First-principles data

When a Ge atom (bonded to 4 Si at 2.40 to 2.60 Å; 2.2 Å from the defect's centre; 0.9 Å into the Si0.5Ge0.5 from the interface) at a Si vacancy (charge -2; 2.1 Å into the Si0.5Ge0.5 from the interface) in a stack of pseudomorphic Si0.5Ge0.5/Si(001) is calculated with r²SCAN ΔSCF on HSE06 geometries (remark: atoms' shifts narrowly missed their lab check; one small model of the interface), the core-level Ge 2p binding-energy shift (relative to the same atom without the defect) is -0.83 eV.
When a Ge atom (bonded to 1 Si at 2.50 Å and 2 Ge at 2.54 to 2.56 Å; 0.0 Å from the defect's centre; 0.1 Å into the Si0.25Ge0.75 from the interface) at a Ge dangling bond (backed by two Ge and one Si) (charge -1; 0.1 Å into the Si0.25Ge0.75 from the interface) in a stack of SiO2 on relaxed Si0.25Ge0.75(001) is calculated with r²SCAN ΔSCF on HSE06 geometries (remark: atoms' shifts narrowly missed their lab check; one small model of the interface; the alloy is an ordered stand-in), the core-level Ge 2p binding-energy shift (relative to the same atom without the defect) is -1.37 eV.
We ran r²SCAN ΔSCF on an Al–Li defect pair (Al(Ge)–Li(i)) in alpha-germanium (at the measured lattice, charge 0, atom: Ge with 3 Ge at 2.44 to 2.48 Å, 1 Al at 2.48 Å and 1 Li at 2.80 Å, 2.5 Å from the defect) (remark: such values missed their lab check; one k-point can split like atoms by about 0.3 eV) and found that its core-level Ge 2p binding-energy shift (relative to the perfect crystal) is -0.28 eV, its initial-state part of the Ge 2p shift (relative to the perfect crystal) is -0.27 eV and its final-state (screening) part of the Ge 2p shift (relative to the perfect crystal) is -0.01 eV.
When a vacancy of O next to a vacancy of O in α-quartz GeO2 (P3121) (charge +2, atom: Ge with 4 O at 1.72 to 1.92 Å, part of the defect) is calculated with PBEsol ΔSCF on r²SCAN geometries (remark: such values missed their lab check; an unsure alignment), the core-level Ge 2p binding-energy shift (relative to the perfect crystal) is 1.44 eV.